Calculations on AgIn2Sn (#164) with r2SCAN yield a zz component of the In electric-field-gradient tensor in its principal axis system of 3.21 ×10²¹ V/m², an EFG asymmetry parameter η at the In site of 0.00, an In NQCC (absolute value) of 59.9 MHz, a highest-frequency In NQR line of 9.98 MHz, a zz component of the Sn electric-field-gradient tensor in its principal axis system of 3.05 ×10²¹ V/m² and an EFG asymmetry parameter η at the Sn site of 0.00. Calculations on Sb-121 Moessbauer spectrometry of Ba3GaSb3 (#62) with r²SCAN+rVV10 yield a mean isomer shift δ with respect to InSb of 0.77 mm/s. Calculations on VWMoCr (#216) with r2SCAN yield a R at λ = 450 nm of 57 %, a R at λ = 550 nm of 58 %, a R at λ = 633 nm of 61 % and a R at λ = 650 nm of 61 %. Calculations on Ba3YHf2O9 (#164) with r2SCAN yield a plasma frequency of 1.33 eV, a Fermi velocity vF (rms) of 1.65 ×10⁵ m/s, a bulk resistivity × electron mean free path of 49.4 ×10⁻¹⁶ Ω m², an ωp,min of 1.21 eV, a maximum Drude plasma frequency of 1.38 eV and a resistivity–mean free path product along the best axis of 45.8 ×10⁻¹⁶ Ω m². Calculations on Sr3Sm2PuN6 (C2/m) with r2SCAN (remark: 4f levels left out) yield a theoretical minimum direct band gap of 0.65 eV. With r²SCAN+U, we obtain for K4Fe4(PO4)5 (#9) a magnetic moment of 0.00 Bohr magnetons per atom. With r2SCAN, we obtain for Sr2IrInN (P4/mmm) a colour parameter L* of 82, a colour parameter a* of 9, a CIELAB b* of 17 and a chroma in the CIE L*a*b* colour space of 19. Calculations on BaMnWO6 (P312) with r²SCAN+U yield an absolute value of the spin moment μS at the Mn site (SOC included) of 2.64 μ_B and a total spin magnetization with SOC of 3.00 μB per formula unit. With r2SCAN, we obtain for Sc3Zn9Ga2 (Immm) an E_form of -0.34 eV per atom. With r2SCAN, we obtain for Ru-99 Moessbauer spectrometry of Sc2Ru2C3 (#12) a Ru Mössbauer shift δ (w.r.t. Ru metal) of -0.07 mm/s, a Ru quadrupole coupling constant of -0.44 mm/s, a zz component of the Ru electric-field-gradient tensor in its principal axis system of -5.74 ×10²¹ V/m² and an EFG asymmetry parameter η at the Ru site of 0.87. Calculations on TiPt2Zn2 (#12) with r2SCAN yield a mean Ti Bader volume of 9.5 Å3, a mean Pt Bader volume of 19.9 Å3 and a mean Zn Bader volume of 11.9 Å3. With r2SCAN, we obtain for Ca2Pt2O7 (#227) (remark: metallic, and in good metals electrons carry most of the heat) a Pugh's ratio B/G of 2.23, a compressional wave velocity of 5.99 km s⁻¹, a transverse elastic wave velocity vt of 3.17 km s⁻¹, an average speed of sound of 3.54 km s⁻¹, a characteristic Debye temperature Θ of 459 K and an amorphous limit of the lattice thermal conductivity of 1.3 W m⁻¹ K⁻¹. With r2SCAN, we obtain for Sr2Ag7Ga (P-4m2) a shortest Ag–Ag distance of 2.71 Å, a distance between the nearest silver and gallium atoms of 2.72 Å and a distance between the nearest strontium and silver atoms of 3.36 Å. With r2SCAN, we obtain for LaPtGe3 (P2/m) an E_form of -0.75 eV per atom. With r2SCAN, we obtain for Sc6HfZr5 (C2/m) an interband ε2 at 3 eV of 13 and an interband ε2 at 5 eV of 5.3. With r2SCAN, we obtain for Ta2WCr (#123) a distance between the nearest tantalum and chromium atoms of 2.71 Å and a distance between the nearest tantalum and tungsten atoms of 2.77 Å. With r²SCAN+rVV10, we obtain for ordered Cs0.4Li0.6I (#12) a mean Cs Bader volume of 39.9 Å3, a mean Li Bader volume of 4.2 Å3 and a mean I Bader volume of 57.0 Å3. With r²SCAN+U, we obtain for CoNb2O6 (#136) a magnetic moment of 0.00 Bohr magnetons per atom. Calculations on NiCuSb4 (#14) with r2SCAN yield an average partial charge on nickel by Bader partitioning of -0.28 e, an average partial charge on copper by Bader partitioning of -0.13 e and an average partial charge on antimony by Bader partitioning of 0.10 e. With r²SCAN+rVV10 shifted to the HSE06 gap, we obtain for Na3YPu2Te6 (C2/m) a theoretical absorption onset relative to the band gap of 0.36 eV, an E_onset (direct absorption, α = 10/μm) of 2.90 eV, an absorption coefficient at 589 nm from direct transitions of 1.1 per μm and an ideal solar conversion efficiency of a 0.5 micron thick PV cell without phonon-assisted absorption of 16.5 %. With r²SCAN+rVV10, we obtain for ZrSn2F8 (#12) a mean Zr Bader volume of 9.7 Å3, a mean Sn Bader volume of 18.7 Å3 and a mean F Bader volume of 12.7 Å3. Calculations on Ba2MgPd4Ge3 (#115) with r2SCAN yield an E_form of -0.67 eV per atom. Calculations on CaPdBi (#62) with r2SCAN yield an elastic constant C44 of 28.9 GPa, an elastic constant C55 of 26.3 GPa and an elastic constant C66 of 22.6 GPa. With r2SCAN, we obtain for Y2Ti2SiO9 (#12) an E_form of -3.48 eV per atom.